DFT results

Within MACE-MPA-0 (machine-learned potential), HfCoSi (F-43m) is found to have a shear modulus (Hill average) of 72.19 GPa, a Young's modulus (Hill average) of 191.7 GPa, an elastic constant C11 of 291.4 GPa, an elastic constant C12 of 132.5 GPa, an elastic constant C44 of 67.72 GPa and a Poisson's ratio (Hill average) of 0.328.

Within SCAN, SnSi2Ge3 (P3m1) is found to have a density of states within about 0.2 eV of the Fermi level of 0.024 states/eV per atom.

Hf3SiO8 (C2/m) was studied in DFT-PBE, where its theoretical band gap equals 2.73 eV.

Within MACE-MPA-0 (machine-learned potential), LuFe2O4 (C2/m) (under biaxial strain of -1% in the (001) plane) is found to have an energy relative to the unstrained cell of -4.841 meV/atom and a mean in-plane stress, positive in tension of -1.748 GPa.